At the detailed balance with unit sticking on rev-vdW-DF2 level, RhI₃ adsorbed on the Al/Rh-terminated RhAl(110) surface (remark: this method missed its lab check on binding energies; some starts fell apart, so it may be short-lived) shows a log10(k_d/s⁻¹) for desorption at 200 °C of -47.3, a log10(k_d/s⁻¹) for desorption at 300 °C of -35.9 and a log10(k_d/s⁻¹) for desorption at 400 °C of -27.9.